When hydrolysis of the Si–Ge bond in the SiGe cluster model Si(GeH3)(OH)F-GeH3 by H2O in aqueous solution (3 further explicit waters, in pure water, associative path) is calculated with ωB97M-V/C-PCM//B3LYP-D4 (remark: this method missed its lab check), the free energy of the pre-reaction complex with respect to the isolated reactants at 25 °C is 17.9 kJ mol⁻¹, the free energy of TS1 with respect to the isolated reactants at 25 °C (Si–O formation with 2 H transfers) is 66.3 kJ mol⁻¹, the ΔG of the first intermediate (adduct) vs. separated reactants at 25 °C is 65.0 kJ mol⁻¹, the relative free energy of TS2 at 25 °C (Si-Ge cleavage, separated reactants taken as zero) is 78.4 kJ mol⁻¹, the relative Gibbs energy ΔG of INT2 (bond cleaved, incoming group bound to the central atom, 25 °C, separated reactants as zero) is 52.2 kJ mol⁻¹ and the G(TS3, 2 H transfers) − ΣG(isolated reactants) at 25 °C is 53.2 kJ mol⁻¹. When the aqueous cleavage of the Ge-H bond of GeH3-H by F⁻ with NH4⁺ (3 further explicit waters, etchant at 1 mol/L, its parts already together, direct path with no adduct) is calculated with DLPNO-CCSD(T)/CBS//B3LYP-D4 plus ωB97M-V/SMD solvation (remark: this method missed its lab check), the free energy of the pre-reaction complex with respect to the isolated reactants at 25 °C is 30.6 kJ mol⁻¹, the relative Gibbs free energy of the TS for Ge–F formation, Ge–H cleavage and H transfer at 25 °C (separated reactants = 0) is 163.1 kJ mol⁻¹ and the G_rel of the product complex (25 °C, reference: infinitely separated reactants) is 54.8 kJ mol⁻¹. When the aqueous cleavage of the In-N bond of In(OH)F(H2O)-NHIn(OH)2(H2O) (a cluster model of InN) by HF2⁻ (3 further explicit waters, etchant at 1 mol/L, a path on which the metal first binds the new group) is calculated with LC-ωPBE-D3(BJ)/SMD//B3LYP-D4 (remark: this method missed its lab check; includes the metal's uptake of water; the metal may hold too few waters; forms with a further bridge, which can be much lower, were left out), the free energy of the pre-reaction complex with respect to the isolated reactants at 25 °C is -39.6 kJ mol⁻¹ and the G_rel of the first TS (In-F forming, In-O breaking) at 25 °C, referenced to the free reactants is -9.9 kJ mol⁻¹. We ran ωB97M-V/C-PCM//B3LYP-D4 on Si–O bond cleavage in the low-k organosilicate cluster model Si(CH3)(OH)2–OSiH3 by HF with H3PO4 in aqueous solution (3 further explicit waters, etchant at 1 mol/L, its parts already together, associative path) (remark: this method missed its lab check) and found that its free energy of the pre-reaction complex with respect to the isolated reactants at 25 °C is 25.7 kJ mol⁻¹. We ran ωB97M-V/C-PCM//B3LYP-D4 on aqueous oxidation of an edge Si(OH)2-Si linkage in an H-terminated 10-atom Si cluster that represents the (100) surface, by H2O2 in the presence of HF (3 further explicit waters, etchant at 1 mol/L, its parts already together, multistep oxidation) (remark: this method missed its lab check) and found that its free energy of the pre-reaction complex with respect to the isolated reactants at 25 °C is 12.2 kJ mol⁻¹, its free energy of the adduct intermediate relative to the isolated reactants at 25 °C is 73.1 kJ mol⁻¹, its ΔG(isolated reactants → TS2) at 25 °C (Si-O formation, Si-Si and O-O cleavage and 2 H transfers in TS2) is 90.5 kJ mol⁻¹ and its G_rel of the product complex (25 °C, reference: infinitely separated reactants) is -509.5 kJ mol⁻¹. We ran ωB97M-V/SMD//B3LYP-D4 on acidic Hf–O hydrolysis (cluster: HfF3-OHf(OH)3, model for: HfO2, etchant: aq. H3O⁺) (3 further explicit waters, etchant at 1 mol/L, hydrolysis) (remark: this method missed its lab check; includes the metal's uptake of water; the metal may hold too few waters; forms with a further bridge, which can be much lower, were left out) and found that its free energy of the pre-reaction complex with respect to the isolated reactants at 25 °C is -155.4 kJ mol⁻¹, its Gibbs energy of the activated complex for hafnium–oxygen bond rupture minus that of the isolated reactants at 25 °C is -83.4 kJ mol⁻¹ and its G_rel of the product complex (25 °C, reference: infinitely separated reactants) is -108.1 kJ mol⁻¹. We ran PBE0-D3(BJ)/SMD//B3LYP-D4 on the aqueous oxidation of the Si-Sb bond of SiF3-SbH2 (a cluster model of antimony-doped silicon) by peracetic acid (3 further explicit waters, etchant at 1 mol/L, multistep oxidation) (remark: this method missed its lab check) and found that its free energy of the pre-reaction complex with respect to the isolated reactants at 25 °C is 31.0 kJ mol⁻¹, its activation free energy ΔG‡ from the isolated reactants to TS1 at 25 °C (H transfer with formation of the Si-O bond) is 42.1 kJ mol⁻¹, its free energy of the adduct intermediate relative to the isolated reactants at 25 °C is 27.1 kJ mol⁻¹, its Gibbs energy of the second transition state relative to the separated reactants (Si-O forms, Sb-O forms, Si-Sb breaks, O-O breaks and H transfer, 25 °C) is 34.8 kJ/mol and its G_rel of the product complex (25 °C, reference: infinitely separated reactants) is -394.1 kJ mol⁻¹. When the aqueous cleavage of the Ge-Si bond of GeH2(SiH3)-SiH3 (a cluster model of SiGe) by HF2⁻ (no further explicit waters, etchant at 1 mol/L, direct path with no adduct) is calculated with ωB97M-V/C-PCM//B3LYP-D4 (remark: this method missed its lab check; with so few waters the separated reactants lie too high, so the etchant seems too reactive), the free energy of the pre-reaction complex with respect to the isolated reactants at 25 °C is 25.3 kJ mol⁻¹, the Gibbs energy of the transition state relative to the separated reactants (2 Ge-F bonds form, Ge-Si breaks and H transfer, 25 °C) is 142.7 kJ/mol and the G_rel of the product complex (25 °C, reference: infinitely separated reactants) is 16.9 kJ mol⁻¹. We ran ωB97M-V/C-PCM//B3LYP-D4 on aqueous-phase Si–Si bond scission in the Si(SiH3)3-SiH3 cluster model of Si through acid hydrolysis by H3O⁺ (3 further explicit waters, etchant at 1 mol/L, dissociative path) (remark: this method missed its lab check; probably too high, as the hydronium must stay beside the bond) and found that its free energy of the pre-reaction complex with respect to the isolated reactants at 25 °C is 46.7 kJ mol⁻¹, its Gibbs energy of the first transition state relative to the separated reactants (Si-Si breaks and 2 H transfers, 25 °C) is 207.9 kJ/mol, its intermediate-state free energy ΔG measured from the separate reactants at 25 °C (bond ruptured, nothing bound in its place) is 159.5 kJ mol⁻¹, its Gibbs energy change from the separated reactants to transition state 2 (formation of the Si–O bond accompanied by hydrogen transfer) at 25 °C is 173.2 kJ mol⁻¹ and its G_rel of the product complex (25 °C, reference: infinitely separated reactants) is 12.1 kJ mol⁻¹. We ran LC-ωPBE-D3(BJ)/SMD//B3LYP-D4 on the aqueous cleavage of the Si-O bond of Si(OH)3-OGa(OH)2(H2O) (a cluster model of a silicate of Ga) by HF with H3O⁺ (3 further explicit waters, etchant at 1 mol/L, its parts already together, associative path) (remark: this method missed its lab check; includes the metal's uptake of water; the metal may hold too few waters; forms with a further bridge, which can be much lower, were left out) and found that its free energy of the pre-reaction complex with respect to the isolated reactants at 25 °C is -42.5 kJ mol⁻¹, its relative Gibbs energy of TS1 (Si-F formation, 25 °C, separated reactants taken as zero) is 4.4 kJ mol⁻¹, its ΔG of the first intermediate (adduct) vs. separated reactants at 25 °C is -6.6 kJ mol⁻¹, its TS2 free energy vs. free reactants (2 H transfers, 25 °C) is 8.0 kJ mol⁻¹, its second-intermediate free energy referenced to the free reactants (adduct, 25 °C) is -7.3 kJ mol⁻¹ and its free energy of the H-transfer transition state TS3 relative to the isolated reactants at 25 °C is 9.6 kJ mol⁻¹. When hydrolysis of the Ti–O bond in the TiO2 cluster model Ti(OH)3-OTi(OH)3 by H2O in aqueous solution (6 further explicit waters, in pure water, hydrolysis) is calculated with r2SCAN-D4/SMD//B3LYP-D4 (remark: this method missed its lab check; includes the metal's uptake of water; the metal may hold too few waters; forms with a further bridge, which can be much lower, were left out), the free energy of the pre-reaction complex with respect to the isolated reactants at 25 °C is -8.6 kJ mol⁻¹, the Gibbs energy of the activated complex for titanium–oxygen bond rupture minus that of the isolated reactants at 25 °C is 24.9 kJ mol⁻¹ and the G_rel of the product complex (25 °C, reference: infinitely separated reactants) is 23.4 kJ mol⁻¹. When aqueous-phase Si–H scission by NH2O⁻ in the Si(SiH3)F2-H cluster model of Si (3 further explicit waters, etchant at 1 mol/L, associative path) is calculated with ωB97M-V/SMD//B3LYP-D4 (remark: this method missed its lab check), the free energy of the pre-reaction complex with respect to the isolated reactants at 25 °C is 23.4 kJ mol⁻¹, the ΔG of the first intermediate (adduct) vs. separated reactants at 25 °C is -63.7 kJ mol⁻¹, the Gibbs energy change from the separated reactants to transition state 2 (formation of the Si–O bond accompanied by hydrogen transfer) at 25 °C is -16.1 kJ mol⁻¹, the second-intermediate free energy referenced to the free reactants (adduct, 25 °C) is -38.6 kJ mol⁻¹, the ΔG of the third saddle point relative to separated reactants, concerted Si-H breaking and H transfer, 25 °C is -10.5 kJ mol⁻¹ and the G_rel of the product complex (25 °C, reference: infinitely separated reactants) is -145.2 kJ mol⁻¹.